| crystal | system | theory | remark | result |
|---|---|---|---|---|
| amorphous In-Ga-Zn oxide (In:Ga:Zn = 2:3:1) | O atom (bonded to 2 In and 1 Ga at 1.86 to 2.14 Å) (the 2nd highest in coupling of 3 such), defect-free, quenched sample 3 | r2SCAN with semicore states | such values missed their lab check; a learned potential made the glass | quadrupole coupling C_Q of ¹⁷O 4.39 MHz |
| amorphous Ga-Zn oxide (Ga:Zn = 1:2) | O atom (bonded to 2 Ga and 1 Zn; 2.56 Å from the defect) at interstitial H (charge -1; as H on metal; nearest metals Zn at 1.6 Å, Ga at 2.9 Å, Zn at 3.0 Å, Zn at 3.2 Å and Ga at 3.4 Å) | r²SCAN | such values missed their lab check; a learned potential made the glass; usually not the lowest form at this charge | quadrupole coupling C_Q of ¹⁷O 5.59 MHz; field-gradient asymmetry η 0.59 |
| amorphous In-Zn oxide (In:Zn = 1:2) | O atom (bonded to 2 In and 2 Zn; 3.01 Å from the defect) at an O vacancy holding two H (charge 0; as two H on metals; the missing O was bonded to 2 In and 2 Zn; nearest metals In at 2.1 Å, Zn at 2.2 Å, Zn at 2.4 Å, In at 2.8 Å and Zn at 3.0 Å) | LAK on r2SCAN geometries | such values missed their lab check; a learned potential made the glass; includes a lasting rearrangement of the glass | quadrupole coupling C_Q of ¹⁷O 1.15 MHz |
| a-GaZnO (Ga:Zn = 1:1) | O atom (bonded to 2 Ga and 1 Zn; 3.14 Å from the defect) at interstitial H (charge +1; as a hydroxyl; nearest metals Zn at 2.5 Å, Ga at 2.5 Å, Ga at 2.5 Å, Ga at 2.6 Å and Zn at 2.8 Å) | HSE06 on r2SCAN geometries | such values missed their lab check; a learned potential made the glass; includes a lasting rearrangement of the glass | quadrupole coupling C_Q of ¹⁷O 5.30 MHz |
| a-InGaO (In:Ga = 1:5) | O atom (bonded to 3 Ga at 1.83 to 1.93 Å), sample 6, generated by quenching, no defect introduced | LAK on r2SCAN geometries | such values missed their lab check; a learned potential made the glass | quadrupole coupling C_Q of ¹⁷O 4.85 MHz |
| amorphous In2O3 | O atom (bonded to 4 In; 3.31 Å from the defect) at interstitial H (charge -1; as a hydroxyl; nearest metals In at 2.5 Å, In at 2.6 Å, In at 2.6 Å, In at 2.7 Å and In at 3.0 Å) | HSE06 on r2SCAN geometries | such values missed their lab check; a learned potential made the glass; it may ionize in a larger cell; metals trap two of the electrons, and in HSE06 such forms are almost never as stable as charge +1; includes a lasting rearrangement of the glass | quadrupole coupling C_Q of ¹⁷O 3.23 MHz |
| amorphous phase of In-Ga-Zn-O with 1:4:1 cation stoichiometry | O atom (bonded to 2 Ga and 1 Zn; 3.77 Å from the defect) at an O vacancy holding two H (charge +2; as one H on metal and a hydroxyl; the missing O was bonded to 2 Ga and 1 Zn; nearest metals Ga at 1.9 Å, Ga at 2.2 Å, Zn at 2.6 Å, Ga at 3.0 Å and Ga at 3.6 Å) | LAK on r2SCAN geometries | such values missed their lab check; a learned potential made the glass | quadrupole coupling C_Q of ¹⁷O 5.05 MHz |
| a-InGaO (In:Ga = 1:1) | O atom (bonded to 3 In and 1 Ga; 2.80 Å from the defect) at an O vacancy (charge 0; the missing O was bonded to 2 In and 2 Ga; nearest metals Ga at 1.3 Å, In at 1.9 Å, In at 2.2 Å, Ga at 2.6 Å and Ga at 3.6 Å) | LAK on r2SCAN geometries | such values missed their lab check; a learned potential made the glass; the sign means little, as η is near 1 | quadrupole coupling C_Q of ¹⁷O -1.81 MHz |